| Formula | Case | Method | Remark | Axial ⁹¹Zr hyperfine coupling b (A∥ = a + 2b) [MHz] |
|---|---|---|---|---|
| baddeleyite (ZrO2) | Si_Zr-Y_Zr pair, charge 0, spin 1/2, about C1 symmetry, nucleus: Zr with 7 O at 2.05 to 2.27 Å, 2.27 Å from the atom with the most spin | DD-PBE0 on HSE06 geometries | a lower, rearranged state exists; the isotropic part lacks core polarization | 0.39 |